Relaxed structures from a DFT study of interstitial H near the interface of h-BN on monolayer WSe2

They can include metastable forms and reference structures, such as a clean host or a free molecule. Learned potentials proposed many of the starting structures, and made any amorphous part.

A periodic cell (B168HN168Se64W32, charge -1), relaxed in HSE06+D3(BJ):
433
Lattice="13.1978 11.4296 0 -13.1978 11.4296 0 0 0 16.7688" pbc="T T T"
Se -3.344 4.176 1.593
Se -0.054 4.172 1.588
Se 3.257 4.177 1.587
Se -4.998 7.034 1.588
Se -1.698 7.033 1.587
Se 1.597 7.042 1.588
Se 4.897 7.035 1.587
Se -9.947 9.894 1.586
Se -6.649 9.896 1.588
Se -3.347 9.89 1.588
Se -0.045 9.89 1.592
Se 3.246 9.888 1.593
Se 6.548 9.893 1.588
Se 9.85 9.894 1.586
Se -1.701 12.747 1.589
Se 1.6 12.746 1.592
Se 4.898 12.747 1.59
Se -11.597 12.753 1.586
Se -8.3 12.756 1.592
Se -5.001 12.75 1.591
Se 8.201 12.751 1.592
Se 11.498 12.756 1.591
Se -6.653 15.604 1.591
Se -3.352 15.607 1.587
Se -0.049 15.604 1.586
Se 3.251 15.607 1.587
Se 6.553 15.605 1.589
Se -5.003 18.464 1.586
Se -1.7 18.465 1.587
Se 1.599 18.464 1.585
Se 4.9 18.465 1.588
Se -0.049 21.326 1.585
W -0.05 0.369 3.236
W 1.602 3.23 3.231
W -6.648 6.082 3.236
W -3.35 6.082 3.238
W -0.046 6.079 3.232
W 3.245 6.081 3.232
W 6.548 6.081 3.237
W -8.298 8.941 3.235
W -5 8.94 3.236
W -1.698 8.94 3.238
W 4.9 8.94 3.238
W 8.2 8.94 3.235
W -9.948 11.797 3.237
W -6.651 11.798 3.239
W -3.35 11.796 3.237
W -0.051 11.796 3.24
W 3.25 11.795 3.241
W 6.549 11.797 3.238
W 9.851 11.797 3.239
W -4.999 14.656 3.239
W -1.7 14.654 3.235
W 1.601 14.655 3.236
W 4.9 14.654 3.237
W 8.201 14.656 3.24
W -3.351 17.513 3.235
W -0.05 17.511 3.234
W 3.249 17.512 3.235
W -1.698 20.371 3.234
W 1.6 20.37 3.233
W -1.7 3.224 3.251
W 1.599 8.941 3.251
W -8.297 14.655 3.25
Se -3.351 4.182 4.892
Se -0.044 4.178 4.889
Se 3.246 4.182 4.889
Se -5 7.035 4.885
Se -1.697 7.033 4.883
Se 1.598 7.029 4.889
Se 4.897 7.033 4.883
Se -9.949 9.891 4.883
Se -6.649 9.892 4.885
Se -3.349 9.89 4.885
Se -0.055 9.894 4.892
Se 3.255 9.892 4.892
Se 6.551 9.892 4.885
Se 9.851 9.89 4.884
Se -8.301 12.745 4.891
Se -4.999 12.75 4.885
Se 4.899 12.75 4.887
Se 8.2 12.749 4.886
Se 11.499 12.744 4.891
Se -11.598 12.753 4.882
Se -1.703 12.75 4.886
Se 1.599 12.751 4.885
Se -6.644 15.61 4.891
Se -3.348 15.61 4.884
Se -0.049 15.607 4.883
Se 3.25 15.609 4.884
Se 6.55 15.607 4.886
Se -5 18.465 4.883
Se -1.699 18.465 4.881
Se 1.598 18.464 4.882
Se 4.899 18.465 4.882
Se -0.048 21.324 4.882
B 0.189 1.04 8.299
N -0.754 2.128 8.289
B 2.074 2.671 8.303
N -3.111 2.943 8.287
B -0.283 3.489 8.29
N 1.132 3.76 8.292
B -2.64 4.304 8.287
B 3.958 4.304 8.29
N -1.227 4.577 8.292
B -4.996 5.121 8.281
B 1.602 5.121 8.292
N -3.583 5.394 8.287
N 3.016 5.394 8.293
B -0.755 5.937 8.304
B 5.843 5.937 8.299
N -5.94 6.209 8.282
N 0.659 6.209 8.293
B -3.11 6.754 8.299
B 3.488 6.754 8.304
N -1.697 7.026 8.321
N 4.902 7.026 8.32
B -5.468 7.57 8.281
B 1.131 7.569 8.291
B 7.73 7.569 8.281
N -4.053 7.843 8.285
N 2.546 7.843 8.292
B -7.825 8.386 8.293
B -1.225 8.385 8.3
B 5.373 8.385 8.299
N -6.411 8.658 8.283
N 0.188 8.658 8.29
N 6.787 8.658 8.284
B -10.182 9.203 8.279
B -3.582 9.203 8.282
B 3.016 9.203 8.288
B 9.615 9.203 8.279
N -8.767 9.475 8.28
N -2.168 9.475 8.284
N 4.431 9.475 8.286
B -5.94 10.019 8.281
B 0.659 10.019 8.286
B 7.258 10.019 8.281
N -11.125 10.291 8.283
N -4.526 10.292 8.284
N 2.073 10.291 8.288
N 8.672 10.291 8.283
B -8.296 10.836 8.28
B -1.697 10.835 8.281
B 4.902 10.835 8.282
B 11.501 10.836 8.279
N -6.882 11.109 8.283
N -0.283 11.109 8.285
N 6.316 11.108 8.283
B -10.654 11.653 8.297
B -4.055 11.652 8.295
B 2.544 11.652 8.297
B 9.143 11.652 8.296
N -9.24 11.924 8.285
N -2.641 11.924 8.281
N 3.958 11.923 8.283
N 10.557 11.923 8.283
B -6.411 12.469 8.297
B 0.189 12.469 8.296
B 6.788 12.469 8.296
N -11.596 12.741 8.32
N -4.997 12.741 8.316
N 1.602 12.74 8.316
N 8.201 12.74 8.316
B -8.768 13.285 8.287
B -2.168 13.284 8.28
B 4.431 13.284 8.281
B 11.03 13.285 8.285
N -7.353 13.558 8.287
N -0.754 13.558 8.282
N 5.845 13.557 8.284
B -4.525 14.101 8.295
B 2.074 14.1 8.293
B 8.673 14.1 8.297
N -9.71 14.373 8.291
N -3.111 14.373 8.281
N 3.488 14.372 8.282
B -6.882 14.918 8.285
B -0.283 14.918 8.278
B 6.316 14.918 8.281
N -5.467 15.189 8.283
N 1.132 15.189 8.279
N 7.731 15.189 8.283
B -2.641 15.734 8.279
B 3.959 15.734 8.279
N -7.826 16.006 8.289
N -1.227 16.006 8.28
N 5.372 16.006 8.283
B -4.997 16.55 8.28
B 1.602 16.55 8.276
N -3.583 16.823 8.28
N 3.016 16.823 8.279
B -0.755 17.367 8.291
B 5.844 17.367 8.294
N -5.94 17.638 8.283
N 0.659 17.638 8.277
B -3.111 18.184 8.292
B 3.488 18.184 8.292
N -1.697 18.455 8.311
N 4.902 18.455 8.313
B 1.131 18.999 8.277
N -4.053 19.272 8.281
N 2.546 19.272 8.28
B -1.226 19.815 8.291
N 0.188 20.087 8.28
N -2.168 20.904 8.28
B 0.659 21.449 8.28
N -0.283 22.538 8.282
N 0.188 1.039 11.631
B -0.754 2.13 11.64
N 2.074 2.672 11.646
B -3.111 2.945 11.632
N -0.283 3.488 11.646
N -2.64 4.305 11.635
N 3.959 4.304 11.647
B -1.224 4.577 11.649
N -4.997 5.121 11.626
N 1.602 5.121 11.649
B -3.581 5.393 11.633
N -0.754 5.937 11.647
N 5.844 5.937 11.631
B -5.939 6.209 11.625
N -3.111 6.754 11.63
N 3.487 6.754 11.647
B -1.695 7.025 11.641
B 4.9 7.026 11.64
N -5.468 7.57 11.622
N 1.131 7.57 11.647
N 7.729 7.571 11.621
B -4.053 7.841 11.627
B 2.544 7.841 11.649
N -7.825 8.387 11.621
N -1.226 8.387 11.632
N 5.373 8.387 11.63
B -6.41 8.659 11.623
B 0.189 8.657 11.641
B 6.786 8.659 11.625
N -10.181 9.203 11.621
N -3.582 9.203 11.623
N 3.016 9.204 11.636
N 9.615 9.204 11.618
B -8.767 9.476 11.623
B -2.167 9.474 11.627
B 4.429 9.475 11.633
N -5.939 10.019 11.622
N 0.66 10.02 11.63
N 7.258 10.02 11.621
B -11.124 10.293 11.625
B -4.525 10.291 11.623
B 2.074 10.291 11.633
B 8.672 10.292 11.621
N -8.296 10.836 11.624
N -1.697 10.836 11.622
N 4.901 10.836 11.626
N 11.5 10.836 11.621
B -6.882 11.108 11.625
B -0.282 11.107 11.626
B 6.315 11.108 11.625
N -10.653 11.652 11.629
N -4.054 11.652 11.62
N 2.545 11.653 11.626
N 9.144 11.653 11.621
B -9.239 11.926 11.632
B -2.64 11.924 11.622
B 3.959 11.924 11.627
B 10.558 11.926 11.625
N -6.41 12.468 11.624
N 0.188 12.469 11.622
N 6.787 12.469 11.623
B -11.595 12.743 11.64
B -4.997 12.74 11.623
B 1.602 12.741 11.624
B 8.201 12.742 11.624
N -8.767 13.285 11.635
N -2.168 13.285 11.62
N 4.43 13.286 11.623
N 11.029 13.286 11.629
B -7.354 13.557 11.632
B -0.755 13.557 11.621
B 5.844 13.558 11.624
N -4.525 14.101 11.621
N 2.073 14.102 11.622
N 8.672 14.102 11.626
B -9.711 14.375 11.648
B -3.112 14.373 11.62
B 3.487 14.374 11.623
N -6.882 14.918 11.629
N -0.283 14.918 11.62
N 6.315 14.918 11.623
B -5.469 15.19 11.625
B 1.131 15.19 11.621
B 7.73 15.19 11.627
N -2.64 15.734 11.619
N 3.959 15.735 11.622
B -7.827 16.006 11.64
B -1.226 16.007 11.62
B 5.373 16.007 11.623
N -4.997 16.551 11.621
N 1.602 16.551 11.62
B -3.584 16.823 11.62
B 3.016 16.823 11.621
N -0.755 17.367 11.618
N 5.844 17.367 11.622
B -5.941 17.639 11.626
B 0.659 17.64 11.62
N -3.112 18.184 11.618
N 3.487 18.184 11.62
B -1.698 18.456 11.619
B 4.902 18.456 11.622
N 1.131 19 11.619
B -4.055 19.273 11.62
B 2.545 19.273 11.621
N -1.226 19.817 11.618
B 0.188 20.09 11.62
B -2.169 20.906 11.62
N 0.66 21.45 11.621
B -0.283 22.54 11.625
B 1.132 3.763 11.66
B 3.014 5.393 11.66
B 0.661 6.208 11.66
B 0.188 1.04 14.929
N -0.758 2.122 14.939
B 5.844 5.939 14.93
B -3.108 6.758 14.942
N -1.703 7.033 14.912
N 4.908 7.029 14.912
B -7.826 8.389 14.95
B -1.227 8.389 14.931
B 5.373 8.384 14.941
N 0.183 8.667 14.94
N -2.173 9.482 14.947
B -10.657 11.656 14.941
B -4.057 11.657 14.947
B 9.145 11.653 14.946
B 0.188 12.47 14.947
N -11.598 12.736 14.911
N -4.998 12.745 14.928
N 1.603 12.742 14.93
N 8.202 12.741 14.929
B -4.526 14.104 14.946
N -7.818 16.009 14.939
B -0.754 17.368 14.948
N -5.934 17.641 14.946
B -3.109 18.185 14.945
B 3.489 18.185 14.949
N -1.695 18.455 14.926
N 4.902 18.457 14.929
B -1.225 19.816 14.945
N -0.285 22.534 14.945
B 2.059 2.682 14.99
N -3.111 2.944 14.965
B -0.267 3.488 15.002
B -2.63 4.308 14.983
B 3.952 4.322 15.002
N -1.227 4.579 15.013
B -4.993 5.123 14.969
N -3.583 5.397 14.969
B -0.741 5.948 14.99
N -5.94 6.211 14.963
B 3.487 6.739 14.99
B -5.468 7.573 14.961
B 1.121 7.559 15.002
B 7.732 7.571 14.953
N -4.057 7.848 14.953
N 2.545 7.844 15.013
N -6.412 8.661 14.961
N 6.791 8.659 14.952
B -10.182 9.205 14.959
B -3.585 9.208 14.954
B 3.013 9.194 14.983
B 9.617 9.204 14.958
N -8.768 9.477 14.961
N 4.432 9.476 14.969
B -5.943 10.024 14.963
B 0.657 10.019 14.952
B 7.259 10.019 14.959
N -11.126 10.29 14.95
N -4.529 10.297 14.958
N 2.072 10.293 14.966
N 8.673 10.292 14.957
B -8.3 10.841 14.968
B -1.699 10.839 14.955
B 4.901 10.833 14.969
B 11.501 10.836 14.954
N -6.884 11.112 14.966
N -0.286 11.114 14.953
N 6.317 11.109 14.962
B 2.544 11.649 14.953
N -9.241 11.926 14.968
N -2.643 11.928 14.958
N 3.959 11.924 14.968
N 10.557 11.922 14.952
B -6.415 12.475 14.952
B 6.789 12.469 14.951
B -8.776 13.295 14.983
B -2.169 13.287 14.961
B 4.432 13.283 14.967
B 11.033 13.285 14.952
N -7.354 13.561 14.965
N -0.754 13.56 14.96
N 5.846 13.558 14.964
B 2.075 14.1 14.951
B 8.677 14.103 14.953
N -9.711 14.375 15.014
N -3.11 14.375 14.959
N 3.489 14.373 14.964
B -6.884 14.924 14.952
B -0.282 14.919 14.963
B 6.319 14.919 14.967
N -5.464 15.192 14.953
N 1.133 15.19 14.964
N 7.731 15.191 14.968
B -2.639 15.736 14.961
B 3.96 15.734 14.966
N -1.225 16.008 14.96
N 5.373 16.008 14.964
B -4.996 16.553 14.954
B 1.604 16.55 14.966
N -3.58 16.825 14.957
N 3.017 16.824 14.963
B 5.845 17.369 14.951
N 0.66 17.638 14.962
B 1.132 18.999 14.961
N -4.05 19.273 14.955
N 2.546 19.272 14.959
N 0.189 20.086 14.955
N -2.167 20.903 14.956
B 0.659 21.449 14.952
N 1.123 3.741 15.059
N 3.037 5.4 15.059
N 0.644 6.228 15.058
B 1.601 5.123 15.474
H 1.601 5.125 16.743
